DFT results

uncovered (111) face of rhodium, surface Rh atom (bonded to 9 Rh, and to C of the adsorbate; 0.1 Å above the adsorbate-free surface's top heavy atom; one of 4 alike) beside the adsorbed product of the step CoCp(CO)2 → Co(C5H5)(CO)* + CO*, coverage 1.01 per nm² by PBEsol ΔSCF on r²SCAN+rVV10 geometries (remark: its lab check passed, but had no case like this; the product may have lower forms) => binding energy Eb of the rhodium 3d5/2 level with respect to the Fermi energy after calibration to one experimental line 306.90 eV, Rh 3d5/2 CLS relative to the substrate component -0.32 eV